When NbHf3C4 in P4/mmm is calculated with DFT-PBEsol, the bulk modulus K is 266 GPa.
We ran hybrid DFT (HSE06) on TaHf3C in Pm-3m and found that its bulk modulus K is 163 GPa.
We ran DFT-PBEsol on Cu3AgCo in R3m and found that its bulk modulus K is 163 GPa.
When Cu3Sn4 in C2/m is calculated with hybrid DFT (HSE06), the bulk modulus K is 73 GPa.
We ran hybrid DFT (HSE06) on Zn3Ag2Mg in P6/mmm and found that its bulk modulus K is 74 GPa.
When CuAuPd2 in P4/mmm is calculated with hybrid DFT (HSE06), the bulk modulus K is 154 GPa.
We ran PET-OMat-S (machine-learned potential) on CoTi4P in I422 and found that its bulk modulus K is 136 GPa.
When B3N2P in P3m1 is calculated with MACE-MPA-0 (machine-learned potential), the bulk modulus K is 260 GPa.
We ran PET-OMat-S (machine-learned potential) on NiIrLaCa in Amm2 and found that its bulk modulus K is 53 GPa.
When In2TaTi3 in P-3m1 is calculated with PET-MAD-S 1.6 (machine-learned potential), the bulk modulus K is 119 GPa.
We ran PET-OMAD-S (machine-learned potential) on PbGa2MgN4 in I-42m and found that its bulk modulus K is 140 GPa.
We ran DFT-PBEsol on AlAs in P42/mnm and found that its bulk modulus K is 66 GPa. Measurements on AlAs (zincblende, F-43m) find a bulk modulus of 74 GPa.
We ran DFT-PBEsol on Rb2KCsBr4F4 in Amm2 and found that its bulk modulus K is 21 GPa.
We ran PET-OMAD-S (machine-learned potential) on TiRuNiAl in F-43m and found that its bulk modulus K is 189 GPa.
When Sc3CuGaAl2Ge2 in Amm2 is calculated with DFT-PBEsol, the bulk modulus K is 99 GPa.
When Mg4N2Se in Cmcm is calculated with DFT-PBEsol, the bulk modulus K is 93 GPa.
When Ga2Fe4VTa in I4/mmm is calculated with MACE-MPA-0 (machine-learned potential), the bulk modulus K is 196 GPa.
When MgSrRb2Sb2 in P-4m2 is calculated with PET-OMAD-S (machine-learned potential), the bulk modulus K is 19 GPa.
We ran PET-MAD-S 1.6 (machine-learned potential) on LaAuZnAl2 in I-4m2 and found that its bulk modulus K is 87 GPa.
We ran hybrid DFT (HSE06) on Nb4B2SnTe in P-6m2 and found that its bulk modulus K is 165 GPa.
When TbCuP2 in I-4m2 is calculated with PET-OMat-S (machine-learned potential), the bulk modulus K is 99 GPa.
We ran DFT-PBEsol on InCuAuPd in Pmmm and found that its bulk modulus K is 154 GPa.
When Mg4CdO5 in C2/m is calculated with PET-MAD-S 1.6 (machine-learned potential), the bulk modulus K is 150 GPa.
We ran DFT-PBEsol on Zn3InAlSe6 in R3 and found that its bulk modulus K is 43 GPa.